Calculated properties

Within GGA-PBEsol, substitutional Ir on the Ta site at the 1/2⟨111⟩ 71° mixed dislocation in Ta [#229] (1/2⟨111⟩(110) slip system, dislocation line along ⟨111⟩, one defect every 8.5 Å along the dislocation) is found to have a distance from Ir to its nearest atom (at the core) of 2.54 Å, a Löwdin charge of Ir (at the core) of 0.34 e, a distance of its best site from the core's centre of 1.4 Å and an excess Voronoi volume of its best site in the clean core of -4.4 %. Within r²SCAN, iridium interstitial in amorphous MgSiO3 (charge state -1, averaged over the lowest-energy site in each cell) (remark: this method missed its lab check; a learned potential made the glass) is found to have a distance from Ir to its nearest atom of 2.04 Å. an extra Ir atom in methyl-doped organosilicate glass (SiCOH) at one CH3 to three Si (charge state 0, averaged over the lowest-energy site in each cell) was studied in r²SCAN (remark: this method missed its lab check; the glass is a bond-switching model), where its distance from Ir to its nearest atom equals 1.70 Å. a single Ir interstitial in densified amorphous SiO2 (charge state +3, averaged over the lowest-energy site in each cell) was studied in r²SCAN (remark: this method missed its lab check; the glass is a bond-switching model), where its distance from Ir to its nearest atom equals 2.02 Å. Within r²SCAN, iridium interstitial in amorphous SrTiO3 (charge state +3, averaged over the lowest-energy site in each cell) (remark: this method missed its lab check; a learned potential made the glass) is found to have a distance from Ir to its nearest atom of 1.94 Å. Within r²SCAN, a single Ir interstitial in H-free a-SiOC containing 9% C (charge state +3, averaged over the lowest-energy site in each cell) (remark: this method missed its lab check; the glass is a bond-switching model) is found to have a distance from Ir to its nearest atom of 1.82 Å.